Calculated properties

## Sr2AlTaO6 (P4/mmm), P4/mmm order with 33% unlike pairs
DD-RSH-CAM results
optical transition energy (median): 12.05 eV

## RhSeSO8 (Cm), at 4 GPa
HSE06+D3(BJ) results
largest single-site spin moment (m_max): 0.553 μB

## Ti2Hf3Se9Te (P3m1), under uniaxial strain of -4.5% in the [11-20] direction
rev-vdW-DF2 results
strain energy: 16.60 meV/atom
uniaxial tensile stress (negative in compression): -4.923 GPa

## Al3In4NAs6 (R3m), (0001) in-plane biaxial strain of +4.5%
GAM results
mean atomic volume: 28 Å3/atom